Simulation summary

Bi₂MnScO₆ (No. 15) was studied in DFT-HSE06, where its calculated least direct gap equals 3.36 eV and its calculated band gap with spin-orbit coupling equals 3.30 eV.
Within DFT-HSE06, CaEr₂S₄ (No. 62) (remark: 4f levels left out) is found to have a calculated least direct gap of 2.43 eV.
Within DFT-HSE06, CeCrS₃ (No. 62) is found to have a calculated least direct gap of 0.97 eV.
antiperovskite Sr₃SnO (No. 221) was studied in GW (G0W0@HSE06), where its calculated least direct gap equals 0.38 eV, its quasiparticle weight at valence top equals 0.73 and its quasiparticle weight at conduction bottom equals 0.73.
Within DFT-HSE06, Rb2Li2CeSe4 (C2/m) is found to have a calculated least direct gap of 2.09 eV, a calculated band gap with spin-orbit coupling of 1.73 eV and a calculated least direct gap with spin-orbit coupling of 1.93 eV.
TlSrSmBr₆ (No. 163) was studied in r2SCAN+rVV10 (remark: 4f levels left out), where its calculated least direct gap equals 4.09 eV, its calculated band gap with spin-orbit coupling equals 3.73 eV and its calculated least direct gap with spin-orbit coupling equals 3.84 eV.
Cs₂BeO₂ (No. 12) was studied in DFT-HSE06, where its calculated least direct gap equals 3.92 eV and its calculated band gap with spin-orbit coupling equals 3.83 eV.
Within r2SCAN+U+rVV10, Cs₂MoCl₆ (No. 225) is found to have a calculated least direct gap of 1.37 eV.
Within DFT-HSE06, Rb2AgLuF6 (Fm-3m) is found to have a calculated least direct gap of 5.01 eV and a calculated band gap with spin-orbit coupling of 4.66 eV.
AgAuAl₂O₄ (No. 187) was studied in DFT-HSE06, where its calculated least direct gap equals 2.71 eV, its calculated band gap with spin-orbit coupling equals 1.37 eV and its calculated least direct gap with spin-orbit coupling equals 2.47 eV.
Within DFT-HSE06, CuCo4FeSe8 (F-43m) is found to have a calculated least direct gap of 1.12 eV.
Within DFT-HSE06, NiSc₂GeO₆ (No. 146) is found to have a calculated least direct gap of 5.41 eV.
HgOsBr₆ (No. 15) was studied in DFT-HSE06, where its calculated least direct gap equals 1.85 eV.
GaRhO₃ (No. 36) was studied in DFT-HSE06, where its calculated least direct gap equals 3.30 eV and its calculated band gap with spin-orbit coupling equals 3.20 eV.
Within DFT-HSE06, MoNF₃ (No. 2) is found to have a calculated least direct gap of 3.79 eV and a calculated band gap with spin-orbit coupling of 3.76 eV.
Within DFT-r2SCAN, Cs₂TlRuF₆ (No. 225) is found to have a calculated least direct gap of 0.84 eV and a calculated band gap with spin-orbit coupling of 0.83 eV.
Within DFT-HSE06, Na₂AgYBr₆ (No. 146) is found to have a calculated least direct gap of 4.71 eV and a calculated band gap with spin-orbit coupling of 4.56 eV.
BaGd₂ZnO₅ (No. 62) was studied in DFT-r2SCAN, where its calculated least direct gap equals 3.48 eV.
Within DFT-HSE06, Ce₃AgS₆ (No. 36) is found to have a calculated least direct gap of 0.26 eV.
Within DFT-HSE06, NiP2O7 (P-1) is found to have a calculated least direct gap of 1.14 eV.
Within DFT-HSE06, NiGaCrO₄ (No. 91) is found to have a calculated least direct gap of 4.54 eV.
Within DFT-HSE06, ThHfFe₂H₆ (No. 166) is found to have a calculated least direct gap of 1.42 eV, a calculated band gap with spin-orbit coupling of 1.38 eV and a calculated least direct gap with spin-orbit coupling of 1.38 eV.
Within DFT-HSE06, AcSiS₃ (No. 14) is found to have a calculated least direct gap of 3.80 eV, a calculated band gap with spin-orbit coupling of 3.64 eV and a calculated least direct gap with spin-orbit coupling of 3.79 eV.
Sr₄NbVO₈ (No. 65) was studied in DFT-HSE06, where its calculated least direct gap equals 2.50 eV.
Within DFT-HSE06, CuAlTeSe (No. 24) is found to have a calculated least direct gap of 1.83 eV, a calculated band gap with spin-orbit coupling of 1.68 eV and a calculated least direct gap with spin-orbit coupling of 1.68 eV.
RbNaFe₂Cl₈ (No. 12) was studied in r2SCAN+U+rVV10, where its calculated least direct gap equals 2.79 eV.
Ba₂B₂O₅ (No. 71) was studied in DFT-HSE06, where its calculated least direct gap equals 4.55 eV and its calculated band gap with spin-orbit coupling equals 4.55 eV.
PbCd₂NpO₆ (No. 146) was studied in DFT-HSE06, where its calculated least direct gap equals 2.95 eV.
CsCoRhS₃ (No. 11) was studied in DFT-HSE06, where its calculated least direct gap equals 2.13 eV.
Within DFT-HSE06, C₁₅H₁₂ClN₃O (No. 2) is found to have a calculated least direct gap of 3.85 eV and a calculated band gap with spin-orbit coupling of 3.85 eV.
Within DFT-HSE06, YScN₂ (No. 123) is found to have a calculated least direct gap of 0.99 eV and a calculated band gap with spin-orbit coupling of 0.96 eV.
Within r2SCAN+rVV10, C₂₄H₁₂Cl₄O₈S₈ (No. 12) is found to have a calculated least direct gap of 0.54 eV.